DFT results

Compound, Space group, System, Theory, Remark, Result
tetragonal TiAgLaO4, "P4/nmm, No. 129", under 9 GPa, HSE06+BSE, -, refractive index at 589 nm with excitons 2.300
Mo3Ru3Ga2, R3m, -, DFT-r2SCAN, -, volume 14.4 Å³ per atom
rhombohedral PoSe2, "R-3m, No. 166", "uniaxial [1-100] strain of +3%, laterally clamped", r²SCAN+rVV10, -, "energy relative to the unstrained cell 6.040 meV/atom; uniaxial stress, positive in tension 2.225 GPa"
Bi5SbS4Te5, P3m1, -, rev-vdW-DF2, -, volume 30.3 Å³ per atom
MgHg2Zn2Se5, I-4m2, -, PET-OMAD-S (machine-learned potential), -, shear modulus (Hill average) 17.41 GPa; Young's modulus (Hill average) 47.15 GPa; elastic constant C11 83.38 GPa; elastic constant C12 30.32 GPa; elastic constant C13 47.09 GPa; elastic constant C33 68.10 GPa
orthorhombic Al2CoW2Nb, "Pmma, No. 51", -, SevenNet-0 (machine-learned potential), doubtful: it relaxed to a cell whose proportions differ from the given one's by over 8%, volume 15.0 Å³ per atom
trigonal VMo2WSe8, "P3m1, No. 156", -, HSE06+D3(BJ), -, formation energy -0.75 eV per atom
rhombohedral PbBaCl, "R-3m, No. 166", -, r²SCAN+D3(BJ), -, shear modulus (Hill average) 15.54 GPa; Young's modulus (Hill average) 40.41 GPa; elastic constant C11 55.41 GPa; elastic constant C12 29.54 GPa; elastic constant C13 22.42 GPa; elastic constant C33 46.97 GPa